r²SCAN+rVV10 gives B2CrTa2 (P4/mbm) a D_calc of 12.89 g/cm³, an energy relative to competing phases of -25 meV per atom, an atomization energy per atom of 7.35 eV per atom and a total DOS at the Fermi energy of 0.27 per eV per atom.
ensemble Monte Carlo (on r²SCAN's valleys corrected by HSE06) gives Al2CS (I-42d) (bands: hse06, direction: fastest, kelvin: 300, field: 100, length: 50) an electron drift mobility in the field direction from Monte Carlo simulation of 690 cm²/(V s).
DFT (r2SCAN) gives CoGaZr (P-62m) a √⟨v_F²⟩ of 2.47 10⁵ m/s, an ωp,a of 2.08 eV, an ωp (E ∥ b) of 2.08 eV and a plasma energy along the c direction of 3.15 eV.
DFT (r2SCAN) gives Co4Fe3Mn (Im-3m) an E_surf for the lowest-energy termination of the most easily formed face of 2.53 J/m2 and a Φ (lowest-energy face, lowest-energy termination) of 4.79 eV.
the study of a defect in HSE06 (with r²SCAN's lattice and size correction) predicts that Te on P's site in SrGe(PO4)2 (C2/c) has a donor level below the CBM (HSE06) of 3.83 eV, a HSE06 acceptor ionisation energy of the defect, measured from the top of the valence band of 3.26 eV and a depth of the deepest CTL from the closest band edge (HSE06 hybrid functional) of 3.26 eV.
hybrid DFT (HSE06) gives Hg5SeS4 (P3m1) a calculated Eg of 0.1 eV.
DFT (r2SCAN) predicts that ZrMn4Ni15 (P4/mmm) (remark: the magnetic order is undecided) has a max. atomic moment of 3.61 μ_B, a magnetization of 1.12 T, an abs((N_↑ − N_↓)/(N_↑ + N_↓)) at EF of 38 % and an E(lowest non-FM order) − E(FM) of 2 meV per magnetic atom.
HSE06+D3 gives Hf3Ni3Sb4 (I-43d) a calculated direct gap Eg^dir of 1.06 eV, a D_calc of 11.37 g/cm³ and an energy relative to competing phases of -60 meV per atom.
G₀W₀@r²SCAN predicts that Na2SiP2 (Ibam) (start: r²SCAN) has a smallest direct quasiparticle gap from G0W0 on top of r2SCAN of 2.47 eV and a difference between the direct and fundamental band gaps (G0W0 from r2SCAN) of 0.43 eV.
DFT (r2SCAN) predicts that B2Ru5W3 (P4/mbm) has a net magnetic moment μ of 0.0 μB/atom.
r²SCAN+rVV10 gives the (013) surface of ZrFeP (Pnma) an E_surf of 2.1 J/m2.
DFT (r2SCAN) predicts that BaH2 (Pnma) has a formation energy of -0.6 eV per atom. Measurements on BaH2 (Pnma) find a formation enthalpy of -179 kJ/mol (298 K).